In2AsP (space group No. 115), hole-type charge carriers; HSE06 + SOC; Seebeck coefficient (1e+18 cm⁻³ doping, 600 K) 570 μV K⁻¹; Seebeck coefficient (1e+19 cm⁻³ doping, 600 K) 374 μV K⁻¹; Seebeck coefficient (1e+20 cm⁻³ doping, 600 K) 196 μV K⁻¹; Seebeck coefficient (1e+21 cm⁻³ doping, 600 K) 79 μV K⁻¹